Computed values

crystal & space group & functional & F_vib(50 K) [meV atom⁻¹] & F_vib(100 K) [meV atom⁻¹] & F_vib(200 K) [meV atom⁻¹] & F_vib(298 K) [meV atom⁻¹] & F_vib(600 K) [meV atom⁻¹] & F_vib(1000 K) [meV atom⁻¹] \\
\hline
La3AuGeSe7 & P63 & r2SCAN+rVV10 & 24 & 18 & -7 & -43 & -197 & -461 \\
V2TaTiO6 & P1, triclinic & r2SCAN+U & 67 & 66 & 59 & 44 & -36 & -198 \\
YPdGa2 & Cmcm & r2SCAN meta-GGA & 25 & 21 & -1 & -34 & -178 & -430 \\
ordered Mg0.5Hg0.5Se & P1, triclinic & r2SCAN+rVV10 & 24 & 17 & -11 & -49 & -211 & -484 \\
YAu2S4O16 & C2/m, monoclinic & r2SCAN meta-GGA & 92 & 90 & 81 & 65 & -14 & -170 \\
Ga2CrSbO8 & Cmmm & r2SCAN+U & 75 & 74 & 67 & 54 & -21 & -175 \\
PdLa2O4 & P4/ncc, tetragonal & r2SCAN meta-GGA & 51 & 49 & 36 & 15 & -90 & -286 \\
TaS2 & R-3m, rhombohedral & r2SCAN+rVV10 & 43 & 40 & 26 & 3 & -111 & -319 \\
ordered BeTe0.5Se0.5 & I-42d, tetragonal & r2SCAN meta-GGA & 55 & 53 & 41 & 20 & -81 & -273 \\
Ba3Hf2ZrO9 & P-3m1 & r2SCAN meta-GGA & 52 & 49 & 36 & 13 & -94 & -293 \\
wurtzite MgSe & P63mc & r2SCAN+rVV10 & 35 & 31 & 13 & -16 & -145 & -376 \\
MnCsF4 & P4/n, tetragonal & r2SCAN+U & 44 & 40 & 22 & -5 & -129 & -351 \\